DFT results

Ca-substituted rocksalt BaO (4 Ca_Ba per 16-f.u. cell), one quasi-random cell, stress-free, space group P1, pseudocubic axes a ≤ b ≤ c / PBEsol (remark: the same calculation in r2SCAN+rVV10 missed its lab check; the cell is polar, so this may be a frozen ferroelectric's response) / soft-mode frequency (E ∥ a) 47 1/cm / soft TO mode frequency for E ∥ b 115 1/cm / frequency of the soft mode polarized along c 132 1/cm / proportion of the ionic dielectric response along a arising from the soft phonon 0.21 / soft-mode share of the b-axis lattice permittivity 0.14 / soft-mode fraction of the ionic dielectric constant along c 0.10
perovskite SrTiO3 with 4 Ca for Sr and 4 Hf for Ti in 8 formula units, one quasi-random cell, stress-free, space group P1, pseudocubic axes a ≤ b ≤ c / r²SCAN+rVV10 (remark: this method missed its lab check; the perovskite cell's tilts and polarity may come from its cation order; the cell is polar, so this may be a frozen ferroelectric's response; omits the quantum motion that keeps real SrTiO3 non-polar) / soft-mode frequency (E ∥ a) 79 1/cm / soft TO mode frequency for E ∥ b 56 1/cm / frequency of the soft mode polarized along c 56 1/cm / proportion of the ionic dielectric response along a arising from the soft phonon 0.13 / soft-mode share of the b-axis lattice permittivity 0.20 / soft-mode fraction of the ionic dielectric constant along c 0.07
anatase TiO2 with 4 V for Ti and 1 Ti vacancy in 12 formula units, lowest arrangement found, stress-free, space group P1, the ideal anatase cell's axes a ≤ b / r²SCAN+rVV10 (remark: this method missed its lab check; the cell is polar, so this may be a frozen ferroelectric's response) / soft-mode frequency (E ∥ a) 73 1/cm / soft TO mode frequency for E ∥ b 246 1/cm / frequency of the soft mode polarized along c 352 1/cm / proportion of the ionic dielectric response along a arising from the soft phonon 0.33 / soft-mode share of the b-axis lattice permittivity 0.10 / soft-mode fraction of the ionic dielectric constant along c 0.09
anatase TiO₂ co-doped with 1 Pb and 2 Ta on Ti sites per 16 formula units, lowest arrangement found, stress-free, space group P1, the ideal anatase cell's axes a ≤ b / PBEsol (remark: the same calculation in r2SCAN+rVV10 missed its lab check; the cell is polar, so this may be a frozen ferroelectric's response) / soft-mode frequency (E ∥ a) 195 1/cm / soft TO mode frequency for E ∥ b 140 1/cm / frequency of the soft mode polarized along c 256 1/cm / proportion of the ionic dielectric response along a arising from the soft phonon 0.12 / soft-mode share of the b-axis lattice permittivity 0.11 / soft-mode fraction of the ionic dielectric constant along c 0.14
perovskite PbTiO3 with 2 Zr for Ti in 8 formula units, one quasi-random cell, stress-free, space group P4mm, pseudocubic axes a ≤ b ≤ c / LDA (remark: the same calculation in r2SCAN+rVV10 missed its lab check; functionals give different forms of the perovskite cell; the cell is polar, so this may be a frozen ferroelectric's response) / soft-mode frequency (E ∥ a) 67 1/cm / soft TO mode frequency for E ∥ b 67 1/cm / frequency of the soft mode polarized along c 144 1/cm / proportion of the ionic dielectric response along a arising from the soft phonon 0.71 / soft-mode share of the b-axis lattice permittivity 0.71 / soft-mode fraction of the ionic dielectric constant along c 0.13
(Sb, Li) co-doped rutile TiO₂ with 3 Sb and 1 Li on Ti sites in 16 formula units, lowest arrangement found, stress-free, space group C2, the ideal rutile cell's axes a ≤ b / LDA (remark: the same calculation in r2SCAN+rVV10 missed its lab check; the rutile cell can't hold a distortion that may lower it; undoped rutile TiO2 comes out much too soft) / soft-mode frequency (E ∥ a) 65 1/cm / soft TO mode frequency for E ∥ b 65 1/cm / frequency of the soft mode polarized along c 102 1/cm / proportion of the ionic dielectric response along a arising from the soft phonon 0.41 / soft-mode share of the b-axis lattice permittivity 0.44 / soft-mode fraction of the ionic dielectric constant along c 0.13
perovskite CaTiO3 with 1 Zn for Ti and 1 O vacancy in 8 formula units, lowest arrangement found, stress-free, space group P1, pseudocubic axes a ≤ b ≤ c / LDA (remark: the same calculation in r2SCAN+rVV10 missed its lab check; the cell is polar, so this may be a frozen ferroelectric's response) / soft-mode frequency (E ∥ a) 113 1/cm / soft TO mode frequency for E ∥ b 55 1/cm / frequency of the soft mode polarized along c 90 1/cm / proportion of the ionic dielectric response along a arising from the soft phonon 0.15 / soft-mode share of the b-axis lattice permittivity 0.25 / soft-mode fraction of the ionic dielectric constant along c 0.13
CaTiO₃ perovskite (2 Nd_Ca + 1 Ca vacancy per 8 f.u.), lowest arrangement found, stress-free, space group Pmm2, pseudocubic axes a ≤ b ≤ c / r²SCAN+rVV10 (remark: this method missed its lab check; the perovskite cell's tilts and polarity may come from its cation order; the cell is polar, so this may be a frozen ferroelectric's response) / soft-mode frequency (E ∥ a) 54 1/cm / soft TO mode frequency for E ∥ b 117 1/cm / frequency of the soft mode polarized along c 86 1/cm / proportion of the ionic dielectric response along a arising from the soft phonon 0.59 / soft-mode share of the b-axis lattice permittivity 0.30 / soft-mode fraction of the ionic dielectric constant along c 0.42
Ruddlesden-Popper Sr5Ti4O13 with 4 Pb for Sr in 2 formula units, lowest arrangement found, stress-free, space group P-1, the ideal Ruddlesden-Popper cell's axes a ≤ b / r²SCAN+rVV10 (remark: this method missed its lab check) / soft-mode frequency (E ∥ a) 53 1/cm / soft TO mode frequency for E ∥ b 143 1/cm / frequency of the soft mode polarized along c 38 1/cm / proportion of the ionic dielectric response along a arising from the soft phonon 0.13 / soft-mode share of the b-axis lattice permittivity 0.18 / soft-mode fraction of the ionic dielectric constant along c 0.15
(Bi, Sc) co-substituted perovskite SrTiO₃ (1 Bi on Sr sites and 1 Sc on Ti sites per 8 formula units), one quasi-random cell, stress-free, space group R3, pseudocubic axes a ≤ b ≤ c / r²SCAN+rVV10 (remark: this method missed its lab check; the cell is polar, so this may be a frozen ferroelectric's response; omits the quantum motion that keeps real SrTiO3 non-polar) / soft-mode frequency (E ∥ a) 45 1/cm / soft TO mode frequency for E ∥ b 45 1/cm / frequency of the soft mode polarized along c 45 1/cm / proportion of the ionic dielectric response along a arising from the soft phonon 0.23 / soft-mode share of the b-axis lattice permittivity 0.23 / soft-mode fraction of the ionic dielectric constant along c 0.23
(Y, P) co-doped rutile TiO₂ with 1 Y and 1 P on Ti sites in 16 formula units, lowest arrangement found, stress-free, space group P1, the ideal rutile cell's axes a ≤ b / r²SCAN+rVV10 (remark: this method missed its lab check; the rutile cell can't hold a distortion that may lower it; the cell is polar, so this may be a frozen ferroelectric's response; undoped rutile TiO2 comes out much too soft) / soft-mode frequency (E ∥ a) 63 1/cm / soft TO mode frequency for E ∥ b 59 1/cm / frequency of the soft mode polarized along c 59 1/cm / proportion of the ionic dielectric response along a arising from the soft phonon 0.35 / soft-mode share of the b-axis lattice permittivity 0.12 / soft-mode fraction of the ionic dielectric constant along c 0.63
SrHfO₃ perovskite (2 Nd_Sr + 1 Sr vacancy per 8 f.u.), lowest arrangement found, stress-free, space group Pm, pseudocubic axes a ≤ b ≤ c / LDA (remark: the same calculation in r2SCAN+rVV10 missed its lab check) / soft-mode frequency (E ∥ a) 91 1/cm / soft TO mode frequency for E ∥ b 187 1/cm / frequency of the soft mode polarized along c 261 1/cm / proportion of the ionic dielectric response along a arising from the soft phonon 0.15 / soft-mode share of the b-axis lattice permittivity 0.15 / soft-mode fraction of the ionic dielectric constant along c 0.22
8-formula-unit perovskite BaZrO₃ cell containing 1 Al and 1 Ta in place of Zr atoms, lowest arrangement found, stress-free, space group P4/m, pseudocubic axes a ≤ b ≤ c / LDA (remark: the same calculation in r2SCAN+rVV10 missed its lab check; its symmetry isn't settled) / soft-mode frequency (E ∥ a) 113 1/cm / soft TO mode frequency for E ∥ b 113 1/cm / frequency of the soft mode polarized along c 114 1/cm / proportion of the ionic dielectric response along a arising from the soft phonon 0.61 / soft-mode share of the b-axis lattice permittivity 0.61 / soft-mode fraction of the ionic dielectric constant along c 0.63
Ba₄Hf₃O₁₀ (Ruddlesden-Popper), (001) film at -2% biaxial strain, space group Cmce, the ideal Ruddlesden-Popper cell's axes a ≤ b / r²SCAN+rVV10 (remark: this method missed its lab check; r2SCAN+rVV10 missed a lab check of how strain shifts anatase's soft mode) / soft-mode frequency (E ∥ a) 122 1/cm / soft TO mode frequency for E ∥ b 122 1/cm / frequency of the soft mode polarized along c 135 1/cm / proportion of the ionic dielectric response along a arising from the soft phonon 0.10 / soft-mode share of the b-axis lattice permittivity 0.10 / soft-mode fraction of the ionic dielectric constant along c 0.20
anatase TiO₂/SiO₂ (100) superlattice, 3 and 1 cation planes in turn, stress-free, space group Pmma, the ideal anatase cell's axes / r²SCAN+rVV10 (remark: this method missed its lab check) / soft-mode frequency (E ∥ a) 252 1/cm / soft TO mode frequency for E ∥ b 185 1/cm / frequency of the soft mode polarized along c 391 1/cm / proportion of the ionic dielectric response along a arising from the soft phonon 0.23 / soft-mode share of the b-axis lattice permittivity 0.11 / soft-mode fraction of the ionic dielectric constant along c 0.58
B1-MgO/B1-ZnO (111) superlattice, 2 and 2 cation planes in turn, stress-free, space group R-3m, pseudocubic axes a ≤ b ≤ c / LDA (remark: the same calculation in r2SCAN+rVV10 missed its lab check) / soft-mode frequency (E ∥ a) 239 1/cm / soft TO mode frequency for E ∥ b 239 1/cm / frequency of the soft mode polarized along c 239 1/cm / proportion of the ionic dielectric response along a arising from the soft phonon 0.30 / soft-mode share of the b-axis lattice permittivity 0.30 / soft-mode fraction of the ionic dielectric constant along c 0.30
TiO₂ in the rutile structure with C occupying 1 of the Ti sites in 16 formula units, stress-free, space group Cm, the ideal rutile cell's axes a ≤ b / r²SCAN+rVV10 (remark: this method missed its lab check; the cell is polar, so this may be a frozen ferroelectric's response; undoped rutile TiO2 comes out much too soft) / soft-mode frequency (E ∥ a) 74 1/cm / soft TO mode frequency for E ∥ b 81 1/cm / frequency of the soft mode polarized along c 66 1/cm / proportion of the ionic dielectric response along a arising from the soft phonon 0.55 / soft-mode share of the b-axis lattice permittivity 0.35 / soft-mode fraction of the ionic dielectric constant along c 0.53
perovskite BaTiO3 with 1 Al for Ti and 1 interstitial H in 8 formula units, lowest arrangement found, stress-free, space group P1, pseudocubic axes a ≤ b ≤ c / r²SCAN+rVV10 (remark: this method missed its lab check; the cell is polar, so this may be a frozen ferroelectric's response) / soft-mode frequency (E ∥ a) 81 1/cm / soft TO mode frequency for E ∥ b 141 1/cm / frequency of the soft mode polarized along c 169 1/cm / proportion of the ionic dielectric response along a arising from the soft phonon 0.69 / soft-mode share of the b-axis lattice permittivity 0.19 / soft-mode fraction of the ionic dielectric constant along c 0.23
(La, N) co-substituted perovskite SrZrO₃ (1 La on Sr sites and 1 N on O sites per 8 formula units), lowest arrangement found, stress-free, space group Pm, pseudocubic axes a ≤ b ≤ c / PBEsol (remark: the same calculation in r2SCAN+rVV10 missed its lab check; the cell is polar, so this may be a frozen ferroelectric's response) / soft-mode frequency (E ∥ a) 145 1/cm / soft TO mode frequency for E ∥ b 149 1/cm / frequency of the soft mode polarized along c 106 1/cm / proportion of the ionic dielectric response along a arising from the soft phonon 0.14 / soft-mode share of the b-axis lattice permittivity 0.12 / soft-mode fraction of the ionic dielectric constant along c 0.13
rocksalt MgO with 2 substitutional Sc_Mg and 1 V_Mg per 16 f.u., lowest arrangement found, stress-free, space group Fmm2, pseudocubic axes a ≤ b ≤ c / PBEsol (remark: the same calculation in r2SCAN+rVV10 missed its lab check) / soft-mode frequency (E ∥ a) 330 1/cm / soft TO mode frequency for E ∥ b 330 1/cm / frequency of the soft mode polarized along c 321 1/cm / proportion of the ionic dielectric response along a arising from the soft phonon 0.11 / soft-mode share of the b-axis lattice permittivity 0.11 / soft-mode fraction of the ionic dielectric constant along c 0.13
anatase TiO2 with 2 Y for Ti and 1 O vacancy in 8 formula units, lowest arrangement found, stress-free, space group P1, the ideal anatase cell's axes a ≤ b / r²SCAN+rVV10 (remark: this method missed its lab check; the anatase cell is probably only metastable; the anatase cell may be better seen as another phase, as it has trigonal-prismatic sites; the anatase cell is partly reconstructed) / soft-mode frequency (E ∥ a) 512 1/cm / proportion of the ionic dielectric response along a arising from the soft phonon 0.13
erbium- and fluorine-doped TiO₂ anatase (1 Er in place of titanium and 1 F in place of oxygen in 16 formula units), lowest arrangement found, stress-free, space group Pm, the ideal anatase cell's axes a ≤ b / r²SCAN+rVV10 (remark: this method missed its lab check; functionals disagree on whether it's polar; the cell is polar, so this may be a frozen ferroelectric's response) / soft-mode frequency (E ∥ a) 248 1/cm / soft TO mode frequency for E ∥ b 95 1/cm / frequency of the soft mode polarized along c 311 1/cm / proportion of the ionic dielectric response along a arising from the soft phonon 0.58 / soft-mode share of the b-axis lattice permittivity 0.15 / soft-mode fraction of the ionic dielectric constant along c 0.28
Be-substituted rocksalt MgO (6 Be_Mg per 16-f.u. cell), lowest arrangement found, stress-free, space group P1, pseudocubic axes a ≤ b ≤ c / r²SCAN+rVV10 (remark: this method missed its lab check; the rock-salt cell is probably only metastable; the rock-salt cell is far from its ideal form) / soft-mode frequency (E ∥ a) 618 1/cm / frequency of the soft mode polarized along c 118 1/cm / proportion of the ionic dielectric response along a arising from the soft phonon 0.06 / soft-mode fraction of the ionic dielectric constant along c 0.60
perovskite SrZrO3 with 1 Y for Zr and 1 interstitial H in 8 formula units, lowest arrangement found, stress-free, space group P1, pseudocubic axes a ≤ b ≤ c / LDA (remark: the same calculation in r2SCAN+rVV10 missed its lab check; the cell is polar, so this may be a frozen ferroelectric's response) / soft-mode frequency (E ∥ a) 219 1/cm / soft TO mode frequency for E ∥ b 217 1/cm / frequency of the soft mode polarized along c 68 1/cm / proportion of the ionic dielectric response along a arising from the soft phonon 0.24 / soft-mode share of the b-axis lattice permittivity 0.16 / soft-mode fraction of the ionic dielectric constant along c 0.10